Calculated properties

Ta5B2Si in No. 69, substitutional In on the Si site, 1 in 4 by GGA-PBEsol → density of states N(E) averaged over approximately EF ± 0.4 eV 0.377 states/eV per atom
Cd4SnS5 in No. 139, neutral vacant Cd site (site 2 of 2), 50-atom cell by BEEF-vdW → density of states N(E) averaged over approximately EF ± 0.4 eV 0.127 states/eV per atom
Sn2Ge7C3 in Cm, B substituting for C (site 2 of 3), 1 in 9 by HSE → density of states N(E) averaged over approximately EF ± 0.4 eV 0.060 states/eV per atom
LaScAl2 in Fm-3m, neutral Sc-on-Al antisite, 32-atom cell by GGA-PBEsol → density of states N(E) averaged over approximately EF ± 0.4 eV 0.625 states/eV per atom
Co5Pd3 in No. 139, substitutional Ni on the Co site (next to 8 Co and 4 Pd), 20% Ni by GGA-PBEsol → density of states N(E) averaged over approximately EF ± 0.4 eV 1.189 states/eV per atom, spin polarisation near the Fermi level -72.69 %, net μ_spin per cell 9.018 μ_B, maximum local spin moment 1.848 μ_B
Mo6BiSe8 in R-3, neutral Se vacancy (3-fold site), 30-atom cell by vdW-DF3-opt2 → density of states N(E) averaged over approximately EF ± 0.4 eV 0.448 states/eV per atom
Ta3Nb4N7 in Amm2, Hf substituting for Nb (site 4 of 4), 25% Hf by LDA → density of states N(E) averaged over approximately EF ± 0.4 eV 0.254 states/eV per atom
uranium monoantimonide in No. 221 by r²SCAN → density of states N(E) averaged over approximately EF ± 0.4 eV 1.089 states/eV per atom, spin polarisation near the Fermi level 77.79 %, maximum local spin moment 2.717 μ_B; vs measured: USb (phase not stated): ordered moment = 2.82 μB (for U, 4.2 K)